DFT results

formula & case & functional & remark & activation energy for permeation, from the gas phase to the top of the easiest path through the glass (median of 5 cells) [eV] & migration barrier from the lowest-energy site to the highest saddle point on the most favorable path through the glass, median across 5 simulation cells [eV] \\
\hline
vitreous Y2Si2O7 & one Ne atom & r²SCAN on r²SCAN+rVV10 geometries & not checked against measurements; a learned potential made the glass & 2.07 & 1.97 \\